Computed values

Hg4BeSe5 [I-4], electrons by HSE06 + SOC => highest power factor normalised by the relaxation time at room temperature 0.88 ×10¹⁰ W/(m K² s), highest power factor normalised by the relaxation time at 600 K 2.4 ×10¹⁰ W/(m K² s), highest power factor normalised by the relaxation time at 900 K 4.6 ×10¹⁰ W/(m K² s)
orthorhombic indium(I) iodide (InI) [Cmcm] by r²SCAN+rVV10 => Δa/a0 in percent at a ΔV/V0 of 1% 0.22, per cent change in b-axis length for a unit-cell volume change of 1 per cent 0.35, percent change in lattice parameter c per 1% change in volume 0.43
NiPd3S4 [P42/m] by r²SCAN + SOC (remark: The undoped crystal's own electrons and holes change the coefficient by 10 μV/K or more up to 10¹⁸ per cm³ at 300 K, up to 10²⁰ at 600 K and up to 10²¹ at 900 K, and the second set's often at heavier doping and lower temperature too. Those values, of which some even have their sign reversed, hang on the gap, and on giving electrons and holes the same relaxation time. r2SCAN usually makes a gap too narrow. HSE06 gives these bands a gap of 1.06 eV) => intrinsic Seebeck coefficient along the a axis at room temperature -248 μV K⁻¹, intrinsic Seebeck coefficient along the a axis at 600 K -228 μV K⁻¹, intrinsic Seebeck coefficient along the a axis at 900 K -198 μV K⁻¹, thermopower S (undoped, c direction, 300 K) 2 μV K⁻¹, thermopower S (undoped, c direction, 600 K) -137 μV K⁻¹, thermopower S (undoped, c direction, 900 K) -181 μV K⁻¹
orthorhombic CrGaO8Pt2 [Cmmm], at 300 K by r2SCAN meta-GGA => median phonon mean free path for heat conduction 84 nm, median group speed of heat-conducting phonon modes 3.7 km s⁻¹, median lifetime of the phonons responsible for heat conduction 20 ps
monoclinic Cl2Hg3O2 [P2_1/c] by r2SCAN meta-GGA => dimensionless Fröhlich coupling strength for electrons 1.41, electron polaron binding energy Ep 37 meV, electron polaron effective mass 0.37 mₑ, mean energy of the longitudinal polar phonons 26 meV
cubic Mg4N12P6Te [I-43m] by r2SCAN meta-GGA => most intense Raman peak 690 cm-1, percentage share of the strongest Raman line in the spectrum's area 52, Raman efficiency (strongest line) 54 ×10⁻⁹ per cm per sr, Raman scattering efficiency dS/dΩ summed over all modes 100 ×10⁻⁹ per cm per sr, Tr(ε∞)/3 3.88
Ba2Cu2O5 [Pna21] by r2SCAN meta-GGA (remark: signs depend on the cell's orientation) => piezoelectric tensor component e15 -0.02 C m⁻², piezoelectric tensor component e24 -0.06 C m⁻², piezoelectric tensor component e31 0.20 C m⁻², piezoelectric tensor component e32 0.10 C m⁻², piezoelectric tensor component e33 0.26 C m⁻²
PbAlO(BO3) [Pnma] by r2SCAN meta-GGA => rms displacement of Pb along the a axis at 298 K 0.087 Å, square root of the b-axis mean-square displacement of Pb at 298 K 0.084 Å, 298 K rms displacement ⟨u_c²⟩^(1/2) of lead atoms 0.069 Å, rms displacement of Al along the a axis at 298 K 0.079 Å, square root of the b-axis mean-square displacement of Al at 298 K 0.060 Å, 298 K rms displacement ⟨u_c²⟩^(1/2) of aluminum atoms 0.070 Å
titanite-type AlCaFO4Si, at 600 K by r2SCAN meta-GGA => 50% quantile of the κL-weighted phonon frequency distribution 135 cm-1, 90% quantile of the κL-weighted phonon frequency distribution 450 cm-1
Rb3Sc(OH)6 [R-3c], electrons by HSE06 + SOC => highest power factor normalised by the relaxation time at room temperature 3.0 ×10¹⁰ W/(m K² s), highest power factor normalised by the relaxation time at 600 K 8.1 ×10¹⁰ W/(m K² s), highest power factor normalised by the relaxation time at 900 K 15 ×10¹⁰ W/(m K² s)
tetragonal Gd2O7W2 [I4_1/a] by r²SCAN+U => root-mean-square displacement of Gd along one axis at 298 K 0.078 Å, root-mean-square displacement of W along one axis at 298 K 0.053 Å, root-mean-square displacement of O along one axis at 298 K 0.078 Å
Li4GeO4 [Cmcm], electrons by r²SCAN + SOC => absolute Seebeck coefficient S(T = 600 K) at doping level N = 1e+18 cm⁻³ -514 μV K⁻¹, absolute Seebeck coefficient S(T = 600 K) at doping level N = 1e+19 cm⁻³ -318 μV K⁻¹, absolute Seebeck coefficient S(T = 600 K) at doping level N = 1e+20 cm⁻³ -140 μV K⁻¹
orthorhombic PtSiZr [Pnma] by r2SCAN meta-GGA (remark: without LO-TO splitting) => highest-frequency Γ mode without LO–TO splitting 381 cm-1
columbite-type magnesium niobate by r2SCAN meta-GGA => rms displacement of Mg along the a axis at 298 K 0.076 Å, square root of the b-axis mean-square displacement of Mg at 298 K 0.079 Å, 298 K rms displacement ⟨u_c²⟩^(1/2) of magnesium atoms 0.072 Å, rms displacement of Nb along the a axis at 298 K 0.062 Å, square root of the b-axis mean-square displacement of Nb at 298 K 0.062 Å, 298 K rms displacement ⟨u_c²⟩^(1/2) of niobium atoms 0.059 Å
orthorhombic BaF4H2O2Te [Pmn2_1] by r2SCAN meta-GGA => ε∞ 2.68, vibrational part of the static dielectric constant 7.69, index of refraction (n) 1.64, birefringence Δn 0.065, reflectance in the transparent region below the gap 0.058, optical polarizability 11.7 Å³ per formula unit
CdIn4As4S [R3m] by r²SCAN + SOC (remark: The undoped crystal's own electrons and holes change the coefficient by 10 μV/K or more up to 10¹⁸ per cm³ at 300 K, up to 10¹⁹ at 600 K and up to 10²⁰ at 900 K, and the second set's often at heavier doping and lower temperature too. Those values, of which some even have their sign reversed, hang on the gap, and on giving electrons and holes the same relaxation time. r2SCAN usually makes a gap too narrow. HSE06 gives these bands a gap of 0.39 eV) => thermoelectric power of the undoped crystal at room temperature -138 μV K⁻¹, thermoelectric power of the undoped crystal at 600 K -115 μV K⁻¹, thermoelectric power of the undoped crystal at 900 K -107 μV K⁻¹